methylated a-SiO2 (SiOCH model) with 2.8 Si-CH3 and 1.4 OH per nm², reaction Ru(cymene)(chd) → Ru(cymene)* + chd (Ru(cymene)(chd) = (1,3-cyclohexadiene)(p-cymene)ruthenium), 1.45 nm² cell, gas at 10 Pa by transition-state theory on rev-vdW-DF2//r2SCAN+rVV10 (remark: this method missed its lab check on sticking probabilities; a higher saddle may lie on the way; a lower path may exist; an upper limit; one patch of a glass that a learned potential made; the slab may have a lower form; with estimated vibrations) => log10 of the first-order rate constant for reaction of the adsorbed species, in s⁻¹, at 250 °C -22.5
bare Ru(0001), reaction [C5H14NSi]* + Ru(EtCp)(NC4H4) → EtCp* + [C5H14NSi]Ru(NC4H4)* (Ru(EtCp)(NC4H4) = (ethylcyclopentadienyl)(pyrrolyl)ruthenium) at a full inhibitor layer of (dimethylamino)trimethylsilane (bound by SiMe3(NMe2) → SiC5H14N* + ½ H2; 1.9 per nm²), 1.57 nm² cell, gas at 10 Pa by transition-state theory on optB88-vdW//r2SCAN+rVV10 (remark: not checked against measurements; from a constrained structure, not a true saddle; with estimated vibrations) => log10 of the first-order rate constant for reaction of the adsorbed species, in s⁻¹, at 250 °C -31.7
NH2/NH-terminated amorphous Si3N4 (4.3 NH2/nm², 4.3 NH/nm²), reaction Mo(CO)6 → MoC6O6(NH2)* (in which the surface's Si-N bond parts, with what it took from the surface in brackets) at a full inhibitor layer of CF3COOH (bound by CF3COOH + NH2* → C2O2F3* + NH3; 3.4 per nm²), less one molecule per cell,, 1.16 nm² cell, gas at 10 Pa by transition-state theory on optB88-vdW//r2SCAN+rVV10 (remark: not checked against measurements; its edge-sharing tetrahedra may be unusually reactive; one patch of a glass that a learned potential made; the slab has a lower form; with estimated vibrations) => log10 of the first-order rate constant for reaction of the adsorbed species, in s⁻¹, at 250 °C -9.4
bare (111) face of copper, reaction Hf(NEtMe)4 → C12H31HfN4* + H* (by C-H scission; Hf(NEtMe)4 = tetrakis(ethylmethylamido)hafnium) at a full inhibitor layer of acetylacetone (enol) (bound by Hacac → C5H7O2* + ½ H2; 2.7 per nm²), 1.48 nm² cell, gas at 10 Pa by transition-state theory on rev-vdW-DF2//r2SCAN+rVV10 (remark: not checked against measurements; the inhibitors move aside, over an unknown barrier; with estimated vibrations) => log10 of the first-order rate constant for reaction of the adsorbed species, in s⁻¹, at 250 °C -2.0